Within revPBE, K2MgHfO4 in C2/m (remark: doubtful) is found to have a hole mass (harmonic mean over directions) of 2.120 m_e.